In₃Al₂P₄Sb in Imm2, no. 44 (+1.6% uniaxial strain along [100]) was studied in hybrid DFT (HSE06) (remark: without LO-TO splitting), where its highest phonon wavenumber at q = 0 (without LO–TO splitting) equals 410 cm-1. Within GAM, Ga₃AsSb₂ in P3m1, no. 156 is found to have an average volume per atom of 29 A^3/atom. Gd₃AlC in Pm-3m, no. 221 was studied in hybrid DFT (HSE06), where its lowest optical-branch frequency at the BZ center (negative for an imaginary mode) equals 71.15 cm-1. Fr₂Ag₃I₂Br₃ in C2/m, no. 12 was studied in DFT-PBEsol, where its formation energy from the elements equals -0.9 eV/atom.